DFT (r2SCAN) run on CaLa2Te4 (211) surface (space group I-42d, #122) (remark: perhaps lowered by a distortion) finished: surface energy γ = 0.48 J m-2
DFT (r2SCAN) run on Sc3Zr2Co4Pd6Al5 (116) surface (space group I-4m2, #119) finished: surface energy γ = 1.91 J m-2
r2SCAN+rVV10 run on SrMg2Se4 (103) surface (space group Immm, #71) finished: surface energy γ = 0.45 J m-2
DFT (r2SCAN) run on ThZr2Fe9 (10-11) surface (space group R-3m, #166) finished: surface energy γ = 2.26 J m-2